Calculated properties

| Formula | Space group | Case | Functional | Ballistic conductance per unit area across the (001) plane [×10¹⁵ S/m²] | Ballistic conductance per unit area across the (100) plane [×10¹⁵ S/m²] | Ballistic conductance per unit area across the (110) plane [×10¹⁵ S/m²] | Ballistic conductance per unit area across the (101) plane [×10¹⁵ S/m²] | Ballistic conductance per unit area across the (111) plane [×10¹⁵ S/m²] |
|---|---|---|---|---|---|---|---|---|
| KIn₄ | I4/mmm, no. 139 | r2SCAN-relaxed structure | PBEsol | 0.203 | 0.407 | 0.389 | 0.390 | 0.378 |